formula  space group  method  result
Sr<sub>2</sub>NiPt<sub>3</sub>Si<sub>4</sub>  P-4m2  r2SCAN meta-GGA  interband part of Im ε(ω) at a photon energy of 3 eV 8.2; interband part of Im ε(ω) at a photon energy of 5 eV 5.7
NiIr<sub>2</sub>Sn<sub>4</sub>  R-3m  r2SCAN meta-GGA  interband part of Im ε(ω) at a photon energy of 0.5 eV 52; interband part of Im ε(ω) at a photon energy of 0.75 eV 48; interband part of Im ε(ω) at a photon energy of 1 eV 36; interband part of Im ε(ω) at a photon energy of 1.25 eV 23; interband part of Im ε(ω) at a photon energy of 1.5 eV 17; interband part of Im ε(ω) at a photon energy of 2 eV 16